Relaxed structures from a DFT study of these cases:
- a 2-atom Nb cluster on bare θ-TaN(0001), ending in Ta
- a single Nb adatom on bare θ-TaN(0001), ending in Ta
- a 3-atom Nb cluster on bare θ-TaN(0001), ending in Ta
- a 4-atom Nb cluster on bare θ-TaN(0001), ending in Ta
- a 5-atom Nb cluster on bare θ-TaN(0001), ending in Ta
- a 6-atom Nb cluster on bare θ-TaN(0001), ending in Ta

They can include metastable forms and reference structures, such as a clean host or a free molecule. Learned potentials proposed many of the starting structures, and made any amorphous part.

A slab (N36Nb5Ta48, net moment 4.7 μB), relaxed in r2SCAN+rVV10 with the first 36 atoms held:
89
Lattice="10.1499 0 0 -5.0749 8.79 0 0 0 27.1" pbc="T T F"
Ta 0 0 2
Ta 5.075 0 2
Ta 2.537 1.465 2
Ta 7.612 1.465 2
Ta 0 2.93 2
Ta 5.075 2.93 2
Ta -2.538 4.395 2
Ta 2.537 4.395 2
Ta 0 5.86 2
Ta 5.075 5.86 2
Ta -2.538 7.325 2
Ta 2.537 7.325 2
N 3.383 0 3.44
N 8.458 0 3.44
N 0.846 1.465 3.44
N 5.921 1.465 3.44
N -1.692 2.93 3.44
N 3.383 2.93 3.44
N 0.846 4.395 3.44
N 5.921 4.395 3.44
N -1.692 5.86 3.44
N 3.383 5.86 3.44
N -4.229 7.325 3.44
N 0.846 7.325 3.44
Ta 0 0 4.88
Ta 5.075 0 4.88
Ta 2.537 1.465 4.88
Ta 7.612 1.465 4.88
Ta 0 2.93 4.88
Ta 5.075 2.93 4.88
Ta -2.538 4.395 4.88
Ta 2.537 4.395 4.88
Ta 0 5.86 4.88
Ta 5.075 5.86 4.88
Ta -2.538 7.325 4.88
Ta 2.537 7.325 4.88
N 3.381 0 6.327
N 8.461 0.001 6.323
N 0.845 1.463 6.328
N 5.918 1.463 6.323
N -1.69 2.929 6.322
N 3.38 2.928 6.324
N 0.846 4.394 6.325
N 5.92 4.397 6.322
N -1.69 5.864 6.324
N 3.385 5.858 6.322
N -4.228 7.327 6.327
N 0.844 7.327 6.323
Ta 5.069 0 7.771
Ta 2.531 1.464 7.776
Ta 7.613 1.463 7.761
Ta 0.004 2.928 7.771
Ta 5.071 2.932 7.76
Ta -2.535 4.399 7.756
Ta 2.535 4.392 7.768
Ta 0.003 5.864 7.768
Ta 5.08 5.861 7.767
Ta -2.537 7.328 7.775
Ta 2.541 7.324 7.756
Ta -5.074 8.789 7.779
N 3.362 -0.001 9.201
N 8.462 0.004 9.194
N 0.85 1.446 9.205
N 5.897 1.463 9.175
N 3.363 2.929 9.186
N 8.464 2.915 9.173
N 0.853 4.403 9.198
N 5.915 4.408 9.178
N 3.397 5.829 9.163
N -1.685 5.882 9.186
N -4.221 7.331 9.207
N 0.851 7.339 9.173
Ta 7.582 1.478 10.648
Ta 5.043 2.93 10.633
Ta -2.519 4.393 10.611
Ta 2.566 7.268 10.596
Ta 5.05 0.03 10.682
Ta 10.136 0.002 10.685
Ta 2.531 1.448 10.677
Ta 0.01 2.926 10.665
Ta 2.548 4.399 10.667
Ta 0.029 5.911 10.651
Ta 5.073 5.859 10.66
Ta -2.558 7.33 10.677
Nb 1.981 8.502 12.8
Nb 6.344 4.031 12.862
Nb -0.825 4.556 12.863
Nb 8.587 2.323 13.021
Nb 5.617 1.57 13.081

A slab (N36Nb5Ta48), relaxed in RPBE with the first 36 atoms held:
89
Lattice="10.1499 0 0 -5.0749 8.79 0 0 0 27.1" pbc="T T F"
Ta 0 0 2
Ta 5.075 0 2
Ta 2.537 1.465 2
Ta 7.612 1.465 2
Ta 0 2.93 2
Ta 5.075 2.93 2
Ta -2.538 4.395 2
Ta 2.537 4.395 2
Ta 0 5.86 2
Ta 5.075 5.86 2
Ta -2.538 7.325 2
Ta 2.537 7.325 2
N 3.383 0 3.44
N 8.458 0 3.44
N 0.846 1.465 3.44
N 5.921 1.465 3.44
N -1.692 2.93 3.44
N 3.383 2.93 3.44
N 0.846 4.395 3.44
N 5.921 4.395 3.44
N -1.692 5.86 3.44
N 3.383 5.86 3.44
N -4.229 7.325 3.44
N 0.846 7.325 3.44
Ta 0 0 4.88
Ta 5.075 0 4.88
Ta 2.537 1.465 4.88
Ta 7.612 1.465 4.88
Ta 0 2.93 4.88
Ta 5.075 2.93 4.88
Ta -2.538 4.395 4.88
Ta 2.537 4.395 4.88
Ta 0 5.86 4.88
Ta 5.075 5.86 4.88
Ta -2.538 7.325 4.88
Ta 2.537 7.325 4.88
N 3.381 0 6.349
N 8.461 0.001 6.344
N 5.919 1.464 6.345
N -1.69 2.929 6.345
N 3.381 2.928 6.346
N 0.846 4.394 6.347
N 5.92 4.396 6.345
N -1.691 5.863 6.345
N 3.385 5.858 6.344
N -4.228 7.327 6.349
N 0.844 7.326 6.344
N 0.845 1.464 6.35
Ta 0 -0.001 7.822
Ta 5.07 0 7.815
Ta 2.532 1.464 7.821
Ta 7.613 1.464 7.806
Ta 0.004 2.928 7.817
Ta 5.071 2.932 7.805
Ta -2.535 4.398 7.802
Ta 2.535 4.392 7.811
Ta 0.003 5.864 7.811
Ta 5.08 5.861 7.81
Ta -2.537 7.328 7.818
Ta 2.541 7.324 7.799
N 5.897 1.464 9.241
N 8.464 2.915 9.239
N 5.917 4.407 9.247
N 3.396 5.83 9.228
N 0.851 7.338 9.235
N 8.461 0.007 9.26
N 0.849 1.449 9.274
N 3.364 2.93 9.253
N 0.853 4.401 9.263
N -1.687 5.879 9.25
N -4.222 7.332 9.274
N -1.711 8.789 9.27
Ta 7.581 1.475 10.742
Ta 5.046 2.929 10.723
Ta -2.516 4.391 10.706
Ta 2.546 4.398 10.747
Ta 0.025 5.907 10.731
Ta 5.072 5.86 10.743
Ta 2.561 7.274 10.676
Ta 5.057 0.029 10.776
Ta 10.136 0.003 10.769
Ta 2.531 1.449 10.761
Ta 0.003 2.931 10.762
Ta -2.556 7.329 10.758
Nb 2 8.491 12.936
Nb 6.333 4.045 12.99
Nb -0.829 4.581 13.006
Nb 5.613 1.563 13.215
Nb 8.588 2.332 13.164

A slab (N36Nb5Ta48, net moment 4.3 μB), relaxed in r2SCAN+rVV10 with the first 36 atoms held:
89
Lattice="10.1499 0 0 -5.0749 8.79 0 0 0 27.1" pbc="T T F"
Ta 0 0 2
Ta 5.075 0 2
Ta 2.537 1.465 2
Ta 7.612 1.465 2
Ta 0 2.93 2
Ta 5.075 2.93 2
Ta -2.538 4.395 2
Ta 2.537 4.395 2
Ta 0 5.86 2
Ta 5.075 5.86 2
Ta -2.538 7.325 2
Ta 2.537 7.325 2
N 3.383 0 3.44
N 8.458 0 3.44
N 0.846 1.465 3.44
N 5.921 1.465 3.44
N -1.692 2.93 3.44
N 3.383 2.93 3.44
N 0.846 4.395 3.44
N 5.921 4.395 3.44
N -1.692 5.86 3.44
N 3.383 5.86 3.44
N -4.229 7.325 3.44
N 0.846 7.325 3.44
Ta 0 0 4.88
Ta 5.075 0 4.88
Ta 2.537 1.465 4.88
Ta 7.612 1.465 4.88
Ta 0 2.93 4.88
Ta 5.075 2.93 4.88
Ta -2.538 4.395 4.88
Ta 2.537 4.395 4.88
Ta 0 5.86 4.88
Ta 5.075 5.86 4.88
Ta -2.538 7.325 4.88
Ta 2.537 7.325 4.88
N 8.458 0.002 6.325
N 0.845 1.463 6.321
N 5.923 1.461 6.322
N -1.69 2.928 6.323
N 3.38 2.93 6.316
N 0.844 4.396 6.322
N 5.922 4.398 6.316
N -1.69 5.86 6.321
N 3.381 5.863 6.321
N -4.229 7.327 6.322
N 0.844 7.326 6.325
N -1.691 8.787 6.323
Ta 5.075 2.93 7.748
Ta 10.149 -0.001 7.774
Ta 2.535 1.461 7.763
Ta 7.614 1.463 7.776
Ta 0 2.929 7.771
Ta -2.533 4.395 7.763
Ta 2.534 4.396 7.761
Ta 0.001 5.86 7.774
Ta 5.075 5.864 7.761
Ta -2.537 7.324 7.771
Ta 2.536 7.327 7.774
Ta 0.001 8.787 7.776
N 8.468 0.003 9.192
N 0.837 1.461 9.195
N 5.922 1.462 9.192
N -1.673 2.925 9.18
N 3.369 2.92 9.151
N 0.831 4.394 9.183
N 5.936 4.402 9.151
N -1.684 5.865 9.196
N 3.376 5.872 9.185
N -4.221 7.338 9.183
N 0.838 7.318 9.192
N -1.697 8.771 9.18
Ta 2.544 1.433 10.631
Ta 5.06 2.956 10.591
Ta -2.514 4.373 10.631
Ta 5.053 0.006 10.688
Ta 7.618 1.487 10.688
Ta 0.036 2.915 10.663
Ta 2.552 4.408 10.654
Ta 0.004 5.85 10.671
Ta 5.056 5.854 10.654
Ta -2.543 7.286 10.663
Ta 2.51 7.372 10.659
Ta -5.069 8.782 10.671
Nb 5.768 1.73 12.873
Nb 3.23 2.857 12.903
Nb 6.061 4.492 12.903
Nb 3.38 5.866 12.908
Nb 4.296 4.281 14.547

A slab (N36Nb5Ta48), relaxed in RPBE with the first 36 atoms held:
89
Lattice="10.1499 0 0 -5.0749 8.79 0 0 0 27.1" pbc="T T F"
Ta 0 0 2
Ta 5.075 0 2
Ta 2.537 1.465 2
Ta 7.612 1.465 2
Ta 0 2.93 2
Ta 5.075 2.93 2
Ta -2.538 4.395 2
Ta 2.537 4.395 2
Ta 0 5.86 2
Ta 5.075 5.86 2
Ta -2.538 7.325 2
Ta 2.537 7.325 2
N 3.383 0 3.44
N 8.458 0 3.44
N 0.846 1.465 3.44
N 5.921 1.465 3.44
N -1.692 2.93 3.44
N 3.383 2.93 3.44
N 0.846 4.395 3.44
N 5.921 4.395 3.44
N -1.692 5.86 3.44
N 3.383 5.86 3.44
N -4.229 7.325 3.44
N 0.846 7.325 3.44
Ta 0 0 4.88
Ta 5.075 0 4.88
Ta 2.537 1.465 4.88
Ta 7.612 1.465 4.88
Ta 0 2.93 4.88
Ta 5.075 2.93 4.88
Ta -2.538 4.395 4.88
Ta 2.537 4.395 4.88
Ta 0 5.86 4.88
Ta 5.075 5.86 4.88
Ta -2.538 7.325 4.88
Ta 2.537 7.325 4.88
N 8.458 0.001 6.347
N 0.845 1.463 6.343
N 5.923 1.461 6.344
N -1.69 2.928 6.345
N 3.381 2.931 6.339
N 0.845 4.396 6.344
N 5.921 4.397 6.339
N -1.69 5.86 6.343
N 3.381 5.863 6.343
N -4.23 7.326 6.344
N 0.845 7.326 6.347
N -1.691 8.787 6.345
Ta 10.149 -0.001 7.817
Ta 2.536 1.462 7.805
Ta 7.614 1.463 7.819
Ta 0 2.929 7.813
Ta 5.075 2.93 7.796
Ta -2.534 4.395 7.805
Ta 2.535 4.397 7.807
Ta 0.001 5.86 7.817
Ta 5.075 5.863 7.807
Ta -2.537 7.324 7.813
Ta 2.536 7.327 7.819
Ta 0.001 8.788 7.82
N -1.672 2.925 9.245
N 3.37 2.922 9.22
N 0.833 4.394 9.248
N 5.934 4.402 9.22
N -4.222 7.336 9.248
N -1.697 8.77 9.245
N 8.467 0.005 9.259
N 0.837 1.46 9.258
N 5.921 1.464 9.262
N -1.684 5.865 9.258
N 3.377 5.871 9.258
N 0.837 7.32 9.259
Ta 2.542 1.434 10.708
Ta 0.033 2.917 10.744
Ta 5.06 2.956 10.687
Ta -2.513 4.375 10.708
Ta 2.549 4.406 10.75
Ta 5.059 5.855 10.75
Ta -2.543 7.29 10.744
Ta 2.512 7.369 10.746
Ta 5.053 0.008 10.774
Ta 7.616 1.488 10.774
Ta 0.004 5.85 10.752
Ta -5.068 8.781 10.753
Nb 5.774 1.72 13.007
Nb 3.233 2.834 13.039
Nb 6.079 4.478 13.039
Nb 3.384 5.859 13.048
Nb 4.303 4.267 14.719

A slab (N36Nb6Ta48), relaxed in PBEsol with the first 36 atoms held:
90
Lattice="10.1499 0 0 -5.0749 8.79 0 0 0 27.1" pbc="T T F"
Ta 0 0 2
Ta 5.075 0 2
Ta 2.537 1.465 2
Ta 7.612 1.465 2
Ta 0 2.93 2
Ta 5.075 2.93 2
Ta -2.538 4.395 2
Ta 2.537 4.395 2
Ta 0 5.86 2
Ta 5.075 5.86 2
Ta -2.538 7.325 2
Ta 2.537 7.325 2
N 3.383 0 3.44
N 8.458 0 3.44
N 0.846 1.465 3.44
N 5.921 1.465 3.44
N -1.692 2.93 3.44
N 3.383 2.93 3.44
N 0.846 4.395 3.44
N 5.921 4.395 3.44
N -1.692 5.86 3.44
N 3.383 5.86 3.44
N -4.229 7.325 3.44
N 0.846 7.325 3.44
Ta 0 0 4.88
Ta 5.075 0 4.88
Ta 2.537 1.465 4.88
Ta 7.612 1.465 4.88
Ta 0 2.93 4.88
Ta 5.075 2.93 4.88
Ta -2.538 4.395 4.88
Ta 2.537 4.395 4.88
Ta 0 5.86 4.88
Ta 5.075 5.86 4.88
Ta -2.538 7.325 4.88
Ta 2.537 7.325 4.88
N 3.383 0.004 6.316
N 0.846 1.464 6.318
N 5.92 1.465 6.317
N 3.381 2.931 6.318
N 8.459 2.926 6.315
N 0.846 4.394 6.318
N 5.918 4.397 6.319
N -1.689 5.86 6.314
N 3.388 5.859 6.321
N 0.846 7.325 6.317
N 5.917 7.322 6.32
N 3.382 8.789 6.318
Ta -2.535 4.393 7.744
Ta -2.537 7.327 7.744
Ta 5.073 0.003 7.757
Ta 10.148 -0.001 7.756
Ta 2.536 1.47 7.761
Ta 7.611 1.46 7.758
Ta 0 2.926 7.758
Ta 5.074 2.93 7.754
Ta 2.537 4.398 7.758
Ta 0 5.859 7.756
Ta 5.074 5.859 7.779
Ta 2.536 7.322 7.755
N 3.391 0.024 9.16
N 8.441 0.002 9.159
N 0.847 1.472 9.177
N 5.921 1.456 9.172
N 3.367 2.929 9.167
N 8.468 2.906 9.158
N 0.82 4.387 9.164
N 5.925 4.398 9.18
N -1.671 5.86 9.15
N 3.41 5.859 9.195
N 0.817 7.334 9.16
N 5.921 7.318 9.184
Ta 5.077 0.009 10.637
Ta 2.527 1.481 10.643
Ta 7.603 1.45 10.636
Ta 0.007 2.923 10.639
Ta 5.064 2.95 10.614
Ta -2.48 4.379 10.584
Ta 2.52 4.4 10.606
Ta 0.01 5.864 10.639
Ta -2.483 7.339 10.585
Ta 2.519 7.323 10.591
Ta 5.056 8.764 10.622
Ta 5.199 5.856 10.79
Nb 6.435 3.512 12.828
Nb -3.742 8.189 12.824
Nb 3.803 4.219 12.903
Nb -2.297 5.867 12.941
Nb 3.773 7.349 12.893
Nb 5.543 5.84 13.946

A slab (N36Nb6Ta48), relaxed in PBEsol with the first 36 atoms held:
90
Lattice="10.1499 0 0 -5.0749 8.79 0 0 0 27.1" pbc="T T F"
Ta 0 0 2
Ta 5.075 0 2
Ta 2.537 1.465 2
Ta 7.612 1.465 2
Ta 0 2.93 2
Ta 5.075 2.93 2
Ta -2.538 4.395 2
Ta 2.537 4.395 2
Ta 0 5.86 2
Ta 5.075 5.86 2
Ta -2.538 7.325 2
Ta 2.537 7.325 2
N 3.383 0 3.44
N 8.458 0 3.44
N 0.846 1.465 3.44
N 5.921 1.465 3.44
N -1.692 2.93 3.44
N 3.383 2.93 3.44
N 0.846 4.395 3.44
N 5.921 4.395 3.44
N -1.692 5.86 3.44
N 3.383 5.86 3.44
N -4.229 7.325 3.44
N 0.846 7.325 3.44
Ta 0 0 4.88
Ta 5.075 0 4.88
Ta 2.537 1.465 4.88
Ta 7.612 1.465 4.88
Ta 0 2.93 4.88
Ta 5.075 2.93 4.88
Ta -2.538 4.395 4.88
Ta 2.537 4.395 4.88
Ta 0 5.86 4.88
Ta 5.075 5.86 4.88
Ta -2.538 7.325 4.88
Ta 2.537 7.325 4.88
N 3.384 0.001 6.318
N 0.845 1.464 6.319
N 5.92 1.464 6.316
N -1.691 2.931 6.316
N 3.383 2.929 6.317
N 0.843 4.393 6.316
N 5.922 4.396 6.318
N -1.694 5.862 6.315
N 3.382 5.861 6.317
N -4.229 7.325 6.318
N 0.846 7.328 6.315
N 3.384 8.787 6.317
Ta 7.615 1.463 7.748
Ta -0.004 5.865 7.742
Ta 5.078 0.002 7.761
Ta 2.536 1.461 7.761
Ta -0.003 2.925 7.76
Ta 5.077 2.93 7.753
Ta -2.538 4.398 7.76
Ta 2.535 4.392 7.751
Ta 5.072 5.865 7.756
Ta -2.537 7.329 7.758
Ta 2.538 7.321 7.759
Ta -5.072 8.788 7.758
N -1.713 5.874 9.149
N 0.834 1.458 9.184
N 5.916 1.462 9.173
N -1.69 2.933 9.165
N 3.392 2.918 9.168
N 0.829 4.389 9.158
N 5.94 4.42 9.168
N 3.363 5.861 9.174
N -4.221 7.345 9.169
N 0.858 7.35 9.157
N 3.402 8.748 9.162
N -1.677 8.774 9.176
Ta 2.544 1.436 10.627
Ta 7.645 1.419 10.567
Ta 5.096 2.978 10.619
Ta 2.505 4.354 10.615
Ta -0.006 5.89 10.561
Ta 5.069 5.873 10.615
Ta -2.545 7.336 10.642
Ta 5.063 8.774 10.636
Ta 5.075 0.02 10.654
Ta -0.002 2.932 10.661
Ta -2.524 4.435 10.671
Ta 2.518 7.312 10.662
Nb 6.911 2.541 12.778
Nb 0.65 4.854 12.822
Nb 4.014 2.403 12.97
Nb 1.549 2.652 13.015
Nb 6.037 4.74 12.997
Nb 3.521 4.994 12.964

A slab (N36Nb6Ta48), relaxed in PBEsol with the first 36 atoms held:
90
Lattice="10.1499 0 0 -5.0749 8.79 0 0 0 27.1" pbc="T T F"
Ta 0 0 2
Ta 5.075 0 2
Ta 2.537 1.465 2
Ta 7.612 1.465 2
Ta 0 2.93 2
Ta 5.075 2.93 2
Ta -2.538 4.395 2
Ta 2.537 4.395 2
Ta 0 5.86 2
Ta 5.075 5.86 2
Ta -2.538 7.325 2
Ta 2.537 7.325 2
N 3.383 0 3.44
N 8.458 0 3.44
N 0.846 1.465 3.44
N 5.921 1.465 3.44
N -1.692 2.93 3.44
N 3.383 2.93 3.44
N 0.846 4.395 3.44
N 5.921 4.395 3.44
N -1.692 5.86 3.44
N 3.383 5.86 3.44
N -4.229 7.325 3.44
N 0.846 7.325 3.44
Ta 0 0 4.88
Ta 5.075 0 4.88
Ta 2.537 1.465 4.88
Ta 7.612 1.465 4.88
Ta 0 2.93 4.88
Ta 5.075 2.93 4.88
Ta -2.538 4.395 4.88
Ta 2.537 4.395 4.88
Ta 0 5.86 4.88
Ta 5.075 5.86 4.88
Ta -2.538 7.325 4.88
Ta 2.537 7.325 4.88
N 3.387 0.003 6.313
N 0.845 1.466 6.313
N 5.921 1.466 6.32
N 3.386 2.93 6.314
N 8.455 2.926 6.317
N 0.844 4.394 6.313
N 5.917 4.397 6.321
N -1.69 5.859 6.313
N 3.388 5.863 6.32
N 0.849 7.326 6.319
N 5.919 7.322 6.317
N 3.379 8.788 6.319
Ta 10.147 0.001 7.747
Ta 2.536 4.398 7.742
Ta 7.611 4.393 7.746
Ta -2.535 7.328 7.74
Ta 5.078 0.003 7.761
Ta 2.539 1.47 7.75
Ta 7.61 1.458 7.768
Ta -0.005 2.929 7.752
Ta 5.075 2.93 7.763
Ta -0.001 5.863 7.753
Ta 5.074 5.862 7.777
Ta 2.538 7.322 7.768
N 3.374 2.922 9.137
N -1.676 5.861 9.149
N 3.397 0.023 9.15
N 0.851 1.484 9.151
N 5.921 1.458 9.19
N 8.461 2.908 9.157
N 0.809 4.392 9.15
N 5.913 4.407 9.193
N 3.411 5.862 9.188
N -4.22 7.328 9.162
N 0.829 7.329 9.169
N 3.37 8.787 9.185
Ta 2.505 4.382 10.546
Ta 0.015 0.006 10.584
Ta 2.53 1.466 10.62
Ta -0.022 2.912 10.63
Ta 5.032 2.954 10.649
Ta -2.508 4.388 10.581
Ta 0.005 5.84 10.632
Ta -2.478 7.349 10.578
Ta 0.015 8.777 10.638
Ta 7.603 1.435 10.659
Ta 2.531 7.291 10.667
Ta 5.177 5.901 10.787
Nb 6.277 3.709 12.848
Nb 3.483 4.993 12.817
Nb -2.34 5.828 12.911
Nb 3.85 7.985 12.877
Nb -3.656 8.199 12.885
Nb 5.342 6.02 13.951

A slab (N36Nb6Ta48, net moment 4 μB), relaxed in r2SCAN+rVV10 with the first 36 atoms held:
90
Lattice="10.1499 0 0 -5.0749 8.79 0 0 0 27.1" pbc="T T F"
Ta 0 0 2
Ta 5.075 0 2
Ta 2.537 1.465 2
Ta 7.612 1.465 2
Ta 0 2.93 2
Ta 5.075 2.93 2
Ta -2.538 4.395 2
Ta 2.537 4.395 2
Ta 0 5.86 2
Ta 5.075 5.86 2
Ta -2.538 7.325 2
Ta 2.537 7.325 2
N 3.383 0 3.44
N 8.458 0 3.44
N 0.846 1.465 3.44
N 5.921 1.465 3.44
N -1.692 2.93 3.44
N 3.383 2.93 3.44
N 0.846 4.395 3.44
N 5.921 4.395 3.44
N -1.692 5.86 3.44
N 3.383 5.86 3.44
N -4.229 7.325 3.44
N 0.846 7.325 3.44
Ta 0 0 4.88
Ta 5.075 0 4.88
Ta 2.537 1.465 4.88
Ta 7.612 1.465 4.88
Ta 0 2.93 4.88
Ta 5.075 2.93 4.88
Ta -2.538 4.395 4.88
Ta 2.537 4.395 4.88
Ta 0 5.86 4.88
Ta 5.075 5.86 4.88
Ta -2.538 7.325 4.88
Ta 2.537 7.325 4.88
N 3.384 0.001 6.325
N 0.846 1.464 6.325
N 5.92 1.465 6.323
N -1.692 2.931 6.323
N 3.384 2.929 6.324
N 0.844 4.393 6.322
N 5.922 4.396 6.325
N -1.694 5.862 6.322
N 3.383 5.86 6.324
N -4.228 7.325 6.325
N 0.846 7.328 6.321
N 3.384 8.788 6.322
Ta 5.078 0.002 7.772
Ta 2.537 1.462 7.773
Ta 7.614 1.463 7.759
Ta -0.004 2.926 7.77
Ta 5.076 2.93 7.768
Ta -2.538 4.398 7.772
Ta 2.535 4.393 7.765
Ta -0.004 5.864 7.754
Ta 5.073 5.864 7.768
Ta -2.536 7.328 7.77
Ta 2.539 7.321 7.769
Ta -5.072 8.788 7.768
N 0.835 1.456 9.196
N 5.916 1.462 9.193
N -1.693 2.934 9.184
N 3.391 2.919 9.194
N 0.829 4.388 9.176
N 5.938 4.416 9.189
N -1.707 5.874 9.168
N 3.363 5.861 9.192
N -4.22 7.344 9.188
N 0.86 7.349 9.171
N -1.676 8.777 9.194
N 3.401 8.752 9.175
Ta 7.644 1.415 10.597
Ta 2.498 4.358 10.649
Ta 0.005 5.898 10.592
Ta 5.067 5.873 10.642
Ta 5.075 0.017 10.679
Ta 2.536 1.429 10.653
Ta -0.005 2.919 10.679
Ta 5.085 2.979 10.656
Ta -2.524 4.44 10.693
Ta -2.544 7.338 10.674
Ta 2.522 7.32 10.681
Ta 5.062 8.77 10.662
Nb 6.979 2.583 12.806
Nb 0.51 4.797 12.862
Nb 4.001 2.4 13.011
Nb 6.038 4.758 13.046
Nb 3.493 5.018 13
Nb 1.531 2.653 13.069

A slab (N36Nb6Ta48), relaxed in RPBE with the first 36 atoms held:
90
Lattice="10.1499 0 0 -5.0749 8.79 0 0 0 27.1" pbc="T T F"
Ta 0 0 2
Ta 5.075 0 2
Ta 2.537 1.465 2
Ta 7.612 1.465 2
Ta 0 2.93 2
Ta 5.075 2.93 2
Ta -2.538 4.395 2
Ta 2.537 4.395 2
Ta 0 5.86 2
Ta 5.075 5.86 2
Ta -2.538 7.325 2
Ta 2.537 7.325 2
N 3.383 0 3.44
N 8.458 0 3.44
N 0.846 1.465 3.44
N 5.921 1.465 3.44
N -1.692 2.93 3.44
N 3.383 2.93 3.44
N 0.846 4.395 3.44
N 5.921 4.395 3.44
N -1.692 5.86 3.44
N 3.383 5.86 3.44
N -4.229 7.325 3.44
N 0.846 7.325 3.44
Ta 0 0 4.88
Ta 5.075 0 4.88
Ta 2.537 1.465 4.88
Ta 7.612 1.465 4.88
Ta 0 2.93 4.88
Ta 5.075 2.93 4.88
Ta -2.538 4.395 4.88
Ta 2.537 4.395 4.88
Ta 0 5.86 4.88
Ta 5.075 5.86 4.88
Ta -2.538 7.325 4.88
Ta 2.537 7.325 4.88
N 3.384 0.001 6.347
N 0.846 1.464 6.348
N 5.92 1.465 6.345
N -1.691 2.931 6.345
N 3.384 2.929 6.347
N 0.845 4.393 6.344
N 5.921 4.396 6.347
N -1.694 5.862 6.343
N 3.382 5.86 6.347
N -4.229 7.325 6.347
N 0.846 7.328 6.343
N 3.384 8.788 6.345
Ta 5.078 0.003 7.815
Ta 2.537 1.463 7.818
Ta 7.614 1.464 7.802
Ta -0.002 2.926 7.815
Ta 5.076 2.93 7.812
Ta -2.538 4.398 7.815
Ta 2.536 4.392 7.811
Ta -0.003 5.864 7.797
Ta 5.072 5.863 7.813
Ta -2.537 7.328 7.812
Ta 2.538 7.321 7.813
Ta -5.072 8.788 7.812
N -1.691 2.932 9.248
N 0.831 4.389 9.246
N -1.709 5.873 9.232
N 0.857 7.349 9.239
N 3.4 8.752 9.243
N 0.835 1.457 9.267
N 5.916 1.464 9.258
N 3.392 2.92 9.261
N 5.938 4.416 9.258
N 3.364 5.859 9.262
N -4.222 7.342 9.255
N -1.679 8.777 9.261
Ta 2.543 1.436 10.743
Ta 7.643 1.423 10.675
Ta 5.096 2.975 10.748
Ta 2.502 4.357 10.743
Ta -0.005 5.892 10.67
Ta 5.068 5.873 10.731
Ta 5.061 8.773 10.745
Ta 5.073 0.019 10.763
Ta -0.004 2.925 10.772
Ta -2.523 4.434 10.783
Ta -2.544 7.338 10.753
Ta 2.518 7.316 10.77
Nb 6.98 2.556 12.954
Nb 0.565 4.834 12.995
Nb 3.498 5.016 13.149
Nb 4.027 2.393 13.16
Nb 1.526 2.63 13.201
Nb 6.061 4.767 13.179

A slab (N36Nb6Ta48, net moment 4 μB), relaxed in r2SCAN+rVV10 with the first 36 atoms held:
90
Lattice="10.1499 0 0 -5.0749 8.79 0 0 0 27.1" pbc="T T F"
Ta 0 0 2
Ta 5.075 0 2
Ta 2.537 1.465 2
Ta 7.612 1.465 2
Ta 0 2.93 2
Ta 5.075 2.93 2
Ta -2.538 4.395 2
Ta 2.537 4.395 2
Ta 0 5.86 2
Ta 5.075 5.86 2
Ta -2.538 7.325 2
Ta 2.537 7.325 2
N 3.383 0 3.44
N 8.458 0 3.44
N 0.846 1.465 3.44
N 5.921 1.465 3.44
N -1.692 2.93 3.44
N 3.383 2.93 3.44
N 0.846 4.395 3.44
N 5.921 4.395 3.44
N -1.692 5.86 3.44
N 3.383 5.86 3.44
N -4.229 7.325 3.44
N 0.846 7.325 3.44
Ta 0 0 4.88
Ta 5.075 0 4.88
Ta 2.537 1.465 4.88
Ta 7.612 1.465 4.88
Ta 0 2.93 4.88
Ta 5.075 2.93 4.88
Ta -2.538 4.395 4.88
Ta 2.537 4.395 4.88
Ta 0 5.86 4.88
Ta 5.075 5.86 4.88
Ta -2.538 7.325 4.88
Ta 2.537 7.325 4.88
N 3.386 0.003 6.32
N 0.845 1.466 6.32
N 5.921 1.466 6.326
N 3.386 2.93 6.321
N 8.455 2.926 6.323
N 0.844 4.394 6.319
N 5.917 4.397 6.327
N -1.69 5.86 6.319
N 3.388 5.863 6.327
N 0.848 7.326 6.325
N 5.919 7.322 6.324
N 3.38 8.788 6.326
Ta 5.077 0.003 7.772
Ta 10.147 0.001 7.76
Ta 2.538 1.47 7.763
Ta 7.611 1.458 7.778
Ta -0.005 2.928 7.764
Ta 5.075 2.93 7.773
Ta 2.536 4.398 7.754
Ta 7.611 4.393 7.757
Ta -0.001 5.863 7.763
Ta 5.074 5.861 7.792
Ta -2.535 7.327 7.753
Ta 2.538 7.322 7.779
N 3.395 0.021 9.17
N 0.85 1.482 9.171
N 5.923 1.457 9.208
N 3.373 2.924 9.156
N 8.461 2.908 9.176
N 0.809 4.392 9.167
N 5.914 4.406 9.213
N -1.675 5.861 9.167
N 3.408 5.862 9.21
N -4.221 7.328 9.186
N 0.828 7.33 9.185
N 3.372 8.786 9.203
Ta 0.012 0.005 10.614
Ta -2.5 4.394 10.606
Ta 2.503 4.384 10.575
Ta -2.479 7.346 10.607
Ta 7.604 1.434 10.681
Ta 2.53 1.464 10.651
Ta -0.02 2.914 10.662
Ta 5.03 2.946 10.67
Ta 0.011 5.844 10.655
Ta 2.525 7.298 10.689
Ta 0.016 8.778 10.669
Ta 5.177 5.894 10.816
Nb 6.298 3.639 12.877
Nb 3.497 4.921 12.866
Nb 3.841 7.959 12.919
Nb -3.651 8.194 12.928
Nb -2.333 5.811 12.959
Nb 5.351 5.976 13.996
